Calculated properties

Within transition-state theory on rev-vdW-DF2 on r2SCAN+rVV10 geometries, one Kr atom in amorphous La2Si2O7 (remark: not checked against measurements; a learned potential made the glass; uncertain by an order of magnitude or more; a real film may be far more permeable; in some cells a lower path may be missing, or the top is approximate, as no saddle converged, or what the saddle joins is unconfirmed, or one of the path's saddles is unconfirmed, so the barrier may be too low, or the energy may include a settling of the glass, or the gas only turns or shifts at the saddle) is found to have a log₁₀[P/(mol m⁻¹ s⁻¹ Pa⁻¹)] for the dilute gas at 25 °C, 5-cell median of -70.4, a log₁₀[P/(mol m⁻¹ s⁻¹ Pa⁻¹)] for the dilute gas at 200 °C, 5-cell median of -49.6, a log₁₀[P/(mol m⁻¹ s⁻¹ Pa⁻¹)] for the dilute gas at 400 °C, 5-cell median of -39.2 and a log₁₀[P/(mol m⁻¹ s⁻¹ Pa⁻¹)] for the dilute gas at 900 °C, 5-cell median of -28.6.
Within r2SCAN on HSE06 geometries, S on Si's site in diamond cubic Si (Fd-3m) (charge +1, spin 1/2, about Td symmetry, nucleus: Si with 3 Si at 2.34 Å and 1 S at 2.44 Å, with the most spin, mean of 4 alike) (remark: the isotropic part lacks core polarization) is found to have an isotropic part of the ²⁹Si hyperfine tensor of -36.5 MHz and a b(²⁹Si) (A∥ = a + 2b) of -12.1 MHz.
An In atom (bonded to 6 O; 3.95 Å from the defect) at an O vacancy (charge 0; the missing O was bonded to 4 In; nearest metals In at 1.9 Å, In at 2.1 Å, In at 2.3 Å, In at 2.8 Å and In at 3.9 Å) in amorphous In2O3 was studied in r2SCAN (remark: such values missed their lab check, which had only other elements; a learned potential made the glass; the structure isn't a minimum in HSE06; it may ionize in a larger cell), where its C_Q (e²qQ/h) of ¹¹⁵In equals -150 MHz and its quadrupolar asymmetry parameter η_Q equals 0.68.
Within RPBE//rev-vdW-DF2, OOH adsorbed on Rh(111) precovered with 6.0 Cl per nm² (1.01 nm² cell) (remark: the same calculation in rev-vdW-DF2 missed its lab check on clean surfaces; an adsorbed state may be short-lived) is found to have an energy of formation from H2O(g) and H2(g) of 4.15 eV.
Within r2SCAN ΔSCF on r2SCAN+rVV10 geometries, an O atom (bonded to C, and to Si of the surface; one of 2 alike) of intact adsorbed CoCp(CO)2 on bare β-Si3N4 (0001) surface (0.67 nm⁻² coverage) (remark: not checked against measurements; the surface is metastable, as it has a lower form) is found to have a core-level O 1s binding-energy shift (relative to O bonded to C in gaseous CoCp(CO)2) of -1.08 eV, an initial-state part of the O 1s shift (relative to O bonded to C in gaseous CoCp(CO)2) of 0.12 eV and a final-state (screening) part of the O 1s shift (relative to O bonded to C in gaseous CoCp(CO)2) of -1.20 eV.
Within HSE06 on r2SCAN geometries, an In atom (bonded to 6 O; to 5 O without the defect; 3.72 Å from the defect) at an O vacancy with one H 4.4 Å away (charge +1; as H on metal; the missing O was bonded to 1 In and 2 Ga; the metals nearest to the vacant site are Ga at 2.1 Å, Ga at 2.5 Å, In at 2.7 Å, In at 3.1 Å and Ga at 3.2 Å) in a-InGaO (In:Ga = 2:1) (remark: such values missed their lab check, which had only other elements; a learned potential made the glass) is found to have a C_Q (e²qQ/h) of ¹¹⁵In of -201 MHz.
Cr substituting for Zn (Cr(Zn)) in zinc blende ZnS (F-43m, No. 216) was studied in r2SCAN with HSE06 band edges (remark: this method missed its lab check), where its lowest stable net charge equals -1 e.
2H-WSe2 (P63/mmc) with Ru on 4.17% of the W sites (6.7×10²⁰ cm⁻³) (bulk layered crystal, periodic array of neutral dopants, at the undoped r2SCAN+rVV10 lattice, site symmetry mm2, no spin-orbit coupling) was studied in HSE06 on r2SCAN+rVV10 geometries (remark: not checked against measurements; another form is close in energy, and other methods may prefer it), where its ΔE of the fourth-lowest split CBM level relative to the undoped CBM equals 0.077 eV, its spectral weight of the fourth-lowest split conduction-band-edge level equals 11 %, its shift on doping of the fifth-lowest level into which the conduction band edge splits equals 0.330 eV and its spectral weight of the fifth-lowest level into which the conduction band edge splits equals 11 %.